Calculated properties

| Compound | System | Method | Remark | Smallest bond length d(Si–Ti) [Å] | Longest Si-Ti bond distance [Å] | d(Si–Si) [Å] | Si(surface)-Ga(adsorbate) bond distance [Å] |
|---|---|---|---|---|---|---|---|
| pristine (001) facet of C54-type TiSi2 | surface Si atom (bonded to 4 Ti and Si, and to Ga of the adsorbate; level with the adsorbate-free surface's top heavy atom) beside intact adsorbed GaEt3, coverage 0.64 per nm² | r2SCAN+rVV10 | the thin slab distorts; the surface is metastable, as it has a lower form; at best metastable, as a reacted form is lower | 2.55 | 2.80 | 2.57 | 2.50 |